Relaxed structures from a DFT study of Ruddlesden-Popper Sr5Ti4O13; (001) film clamped to the lattice of LaNiO3

They can include metastable forms, forms that only their symmetry keeps from distorting, and reference structures, such as a clean host or a free molecule. Many lattices were held, and may come from another functional. Learned potentials proposed many of the starting structures, and made any amorphous part.

A crystal, started in the Ruddlesden–Popper n = 4 structure (Sr5Ti4O13), relaxed in PBEsol while clamped as a (001) film:
{"group": "Ccce", "origin": 2, "cell": {"a": 5.368, "b": 36.524, "c": 5.368}, "sites": [["O", "4b", 0, 0.25, 0.75], ["O", "8f", 0, 0.0321, 0.75], ["O", "8f", 0, 0.1414, 0.75], ["O", "16i", 0.2126, 0.1956, 0.4626], ["O", "16i", 0.2243, 0.087, 0.0257], ["Sr", "4a", 0, 0.25, 0.25], ["Sr", "8f", 0, 0.0362, 0.25], ["Sr", "8f", 0, 0.1416, 0.25], ["Ti", "8f", 0, 0.0862, 0.75], ["Ti", "8f", 0, 0.1956, 0.75]]}

A crystal, started in the Ruddlesden–Popper n = 4 structure (Sr5Ti4O13), relaxed in r2SCAN+rVV10 while clamped as a (001) film:
{"group": "Ccce", "origin": 2, "cell": {"a": 5.382, "b": 36.531, "c": 5.382}, "sites": [["O", "4b", 0, 0.25, 0.75], ["O", "8f", 0, 0.0321, 0.75], ["O", "8f", 0, 0.1414, 0.75], ["O", "16i", 0.2168, 0.1956, 0.4668], ["O", "16i", 0.2318, 0.087, 0.0181], ["Sr", "4a", 0, 0.25, 0.25], ["Sr", "8f", 0, 0.0363, 0.25], ["Sr", "8f", 0, 0.1415, 0.25], ["Ti", "8f", 0, 0.0863, 0.75], ["Ti", "8f", 0, 0.1956, 0.75]]}

A crystal, started in the Ruddlesden–Popper n = 4 structure (Sr5Ti4O13), relaxed in LDA while clamped as a (001) film:
{"group": "Ccce", "origin": 2, "cell": {"a": 5.316, "b": 36.226, "c": 5.316}, "sites": [["O", "4b", 0, 0.25, 0.75], ["O", "8f", 0, 0.032, 0.75], ["O", "8f", 0, 0.1413, 0.75], ["O", "16i", 0.21, 0.1956, 0.46], ["O", "16i", 0.2211, 0.0871, 0.0288], ["Sr", "4a", 0, 0.25, 0.25], ["Sr", "8f", 0, 0.0361, 0.25], ["Sr", "8f", 0, 0.1415, 0.25], ["Ti", "8f", 0, 0.0863, 0.75], ["Ti", "8f", 0, 0.1956, 0.75]]}
